At the optB86b-vdW on r2SCAN geometries level, vacancy-assisted Be migration in IrSi (Pnma, no. 62) (at a Si lattice site with a paired Si vacancy, cell axes ordered b < a < c, rich limits bounded by the pure elements or by spontaneously forming vacancies, no competing compounds included) (remark: the same calculation in r2SCAN missed its lab check; diffusion in real samples may be far faster) shows an Ea for diffusion, equilibrium cv, Ir-rich of 2.86 eV and an Ea for diffusion, equilibrium cv, Si-rich of 4.16 eV.
At the harmonic transition-state theory on RPBE//rev-vdW-DF2 level, the reaction Ru(acac)3* → Ru(CH3C(O)CHC(CH2)O)(acac)2* + H* on Ru(0001) predosed with 3.1 C2H5 per nm² (1.59 nm² cell, acac: acetylacetonate) (remark: any barrier to entering the layer is left out; may be too fast, as any rise to the separated fragments isn't counted) shows a common logarithm of the reaction probability per surface collision from the gas phase at 300 °C, layer blocking not included of -32.5.
At the HSE06 level, Sn on Ga's site next to Zn on Ga's site in beta-Ga2O3 (C2/m) (in its lowest form at each charge) (remark: the supercell may bias an open shell's anisotropy; not checked against measurements) shows a lowest eigenvalue of the elastic dipole tensor in charge state +1, with the Fermi level at the VBM (positive for lattice expansion) of 9.4 eV, a median eigenvalue of Pij for q = +1 and EF = Ev (positive = lattice expansion) of 11.8 eV and a largest principal value of the elastic dipole tensor in charge state +1 with the Fermi level at the VBM (positive for lattice expansion) of 12.7 eV.
According to DD-PBE0 on HSE06 geometries, a C substitutional on O complexed with a Cu interstitial in baddeleyite-type HfO2 (charge 0, spin 1/2, on the O site with 4 Hf at a mean 2.20 Å, about C1 symmetry, nucleus: Cu with 1 C at 1.87 Å, 2 O at 1.91 to 1.98 Å and 3 Hf at 2.59 to 2.72 Å, part of the defect, 1.87 Å from the atom with the most spin) (remark: not checked against measurements; the sign means little, as η is near 1) has a copper-63 quadrupolar coupling constant of 47.9 MHz.
According to r2SCAN-D4/SMD//B3LYP-D4, the aqueous cleavage of the Sc-O bond of Sc(OH)2(H2O)-OSc(OH)2(H2O) (a cluster model of Sc2O3) by HF (3 further explicit waters, etchant at 1 mol/L, a path on which the metal first binds the new group) (remark: this method missed its lab check; includes the metal's uptake of water; the metal may hold too few waters; forms with a further bridge, which can be much lower, were left out) has a Gibbs free energy of association of the separated reactants into the reactant complex at 25 °C of -91.1 kJ/mol, a G_rel of the 1st TS (forming Sc–F bond, 25 °C, zero at separated reactants) of -70.7 kJ/mol, a relative free energy of the pre-cleavage intermediate carrying a new non-aqua ligand on the metal (25 °C, sum of isolated reactants set to zero) of -119.4 kJ/mol and a Gibbs energy of the Sc–O cleavage transition state (TS2) at 25 °C measured from the reactants at infinite separation of -85.4 kJ/mol.
According to r2SCAN + one-dimensional multiphonon theory with HSE06 coupling, Ir on Si's site in zinc-blende SiGe (F-43m) (an ordered alloy, net spin 0 μB at charge +1 and 1 μB at charge 0) (remark: from an extrapolated curve; other routes probably dominate; such values missed their lab check badly, and real capture can be far faster) has a direct non-radiative multiphonon capture cross-section for holes at room temperature, defect initially in charge state 0 of 6.1e-18 cm².
At the LAK on r2SCAN geometries level, an In atom (bonded to 5 O; 3.39 Å from the defect) at an O vacancy (charge +2; the missing O was bonded to 3 In and 1 Zn; nearest metals Zn at 1.3 Å, In at 2.3 Å, In at 2.4 Å, In at 2.9 Å and Zn at 3.2 Å) in amorphous indium zinc oxide with an atomic In:Zn ratio of 5:1 (remark: such values missed their lab check, which had only other elements; a learned potential made the glass; includes a lasting rearrangement of the glass) shows a QCC C_Q for In-115 of 153 MHz.
At the r2SCAN+rVV10 level, a gain peak (mostly the antisymmetric C-H stretch of CH3 bonded to Hf) in the infrared difference spectrum (after less before, reacting groups only, field normal to the surface, 20 cm-1 line width) of the step O-H* + Hf(MeCp)2Me(OMe) → O-Hf(MeCp)2Me* + MeOH on OH-terminated α-cristobalite SiO2(101) with 4.9 single Si-OH groups per nm² (cell area 1.6 nm²) (remark: not checked against measurements; the product may have lower forms) shows an IR intensity gained per cell (single-line equivalent at equal height) of 12 km/mol.